Simulation summary

Q: What does r²SCAN+rVV10 give for As2 Bi1 La6 Se3 [C2/m, no. 12]?
A: The colour CIELAB (L*) is 59, the colour CIELAB (a*) is -5, the colour CIELAB (b*) is -2 and the colour CIELAB (C*) is 6.